At the r2SCAN+U level, K7Ba5Cu7O12 (space group C2/m) shows a net moment of 0.00 μB per atom.
According to r²SCAN, copper silicide (Cu5Si) (space group P-62m, No. 189) has a net moment of 0.00 μB per atom.
At the r²SCAN level, BaZn5 intermetallic (space group P6/mmm, No. 191) shows a net moment of 0.00 μB per atom.
According to r2SCAN+U, beryllium iron oxide (Be3FeO4) (space group P-43m, No. 215) has a net moment of 0.00 μB per atom.
At the r2SCAN+rVV10 level, nickel aluminum telluride (Ni2AlTe) (space group P4/nmm, No. 129) (remark: the magnetic order is undecided) shows a net moment of 0.04 μB per atom.
At the r²SCAN level, Mo3O4 (space group P63/m) shows a net moment of 0.00 μB per atom.
At the r²SCAN level, vanadium sulfide (VS2) (space group I-42d, No. 122) shows a net moment of 0.33 μB per atom.
At the r2SCAN+rVV10 level, H4OPdSr3 (space group P4/mmm, No. 123) shows a net moment of 0.00 μB per atom.
At the HSE06 level, Ag3PSe4 (space group P-43m, No. 215) shows a net moment of 0.00 μB per atom.
According to r2SCAN+U, barium copper niobium oxide (Ba2CuNbO6) (space group Fm-3m, No. 225) has a net moment of 0.00 μB per atom.
At the r²SCAN level, Nb2GaN (space group P63/mmc) shows a net moment of 0.00 μB per atom.
At the r2SCAN+rVV10 level, Cs2HgSnTe4 (space group P4/nbm) shows a net moment of 0.00 μB per atom.
At the r²SCAN level, wurtzite MgO (space group P63mc, No. 186) shows a net moment of 0.00 μB per atom.
According to r2SCAN+U, CrCs3FeKO8 (space group P3m1, No. 156) (remark: the magnetic order is undecided) has a net moment of 0.00 μB per atom.
According to r²SCAN, Gd2O7Te2 (space group Fd-3m, No. 227) (remark: the magnetic order is undecided) has a net moment of 0.00 μB per atom.
According to r2SCAN+rVV10, FeRuSe2Te2 (space group Pm, No. 6) has a net moment of 0.00 μB per atom.